Calculated properties

Crystal & Space group & Theory & Remark & Energy of formation [eV per atom] & experimental value \\
\hline
VCo2Si & Fm-3m & PET-OMat-S (machine-learned potential) & - & -0.43 & - \\
ordered PbS0.5Se0.5 & P4/mmm & optB88-vdW & - & -0.67 & - \\
W2MoReS8 (tungsten molybdenum rhenium sulfide) & P3m1 & rev-vdW-DF2 & doubtful: it includes the strain energy of another functional's geometry & -0.87 & - \\
Ag2Cu7Sn2Sb (silver copper tin antimonide) & P3m1 & SevenNet-l3i5 (machine-learned potential) & - & 0.07 & - \\
ordered Cd0.5Mg0.5O & P4/nmm & r2SCAN+rVV10 & - & -1.66 & - \\
RbKPb2I6 & P4/mmm & MACE-MPA-0 (machine-learned potential) & - & -1.08 & - \\
TlNaCl2 (thallium sodium chloride) & P4/mmm & PET-OMat-S (machine-learned potential) & - & -1.45 & - \\
Ti2SSe2Te & Cm & PBE+D3(BJ) & - & -1.09 & - \\
K2NiF4-type dicalcium silicate & I4/mmm & GGA-PBE & - & -2.90 & Ca2SiO4 (β (larnite), P21/c): formation enthalpy = -2255 kJ/mol (298.15 K) \\
GeSiCSn & P3m1 & MS2 & doubtful: it includes the strain energy of another functional's geometry & 0.40 & - \\
RuCoNiAl6 intermetallic & P3m1 & SevenNet-l3i5 (machine-learned potential) & - & -0.39 & - \\
In3BAs4 & Pm & GGA-PBE & - & 0.02 & - \\
HfTi2NbSi4 (hafnium titanium niobium silicide) & Pmmm & PET-OMAD-S (machine-learned potential) & - & -0.53 & - \\
CuBiTe2 (copper bismuth telluride) & R3m & SCAN & doubtful: it includes the strain energy of another functional's geometry & 0.06 & CuBiTe2 (phase not stated): formation enthalpy = -61.3 kJ/mol (298 K, EMF) \\
ordered InTe0.5S0.5 & Ima2 & GGA-PBEsol & - & -0.32 & - \\
Ir2NiSi6 (iridium nickel silicide) & Immm & LDA & - & -0.54 & - \\